Calculated properties

## dimerized Si(100)-(2×1) with one terminal Si-Cl bond per dimer atom, etch step (*Si)2(*SiCl)Si• + CH2F2(g) → (*Si)2(*SiCl)SiF + CH2F(g) (the dangling bond taking F from CH2F2), 1.18 nm² cell
transition-state theory on r2SCAN+rVV10 results
remark: this method missed its lab check on barriers; semilocal DFT tends to lower or remove radicals' barriers
log10(r/s⁻¹) for barrier crossing per vacant site from the gas at 1 Torr and 25 °C: -5.5
log10(r/s⁻¹) for barrier crossing per vacant site from the gas at 1 Torr and 250 °C: -1.7
log10(r/s⁻¹) for barrier crossing per vacant site from the gas at 1 Torr and 600 °C: 0.5
log₁₀[k(25 °C)/s⁻¹] for reaction from the adsorbed complex: 1.7
log₁₀[k(250 °C)/s⁻¹] for reaction from the adsorbed complex: 6.5